DFT results

Within r2SCAN+rVV10, a bismuth substitutional on molybdenum (Bi_Mo) in alpha-MoTe2 is found to have a Bi–Te nearest-neighbour bond length for charge -2 of 2.93 Å and a distance of the Bi atom from the lattice site, charge -2 of 0.34 Å.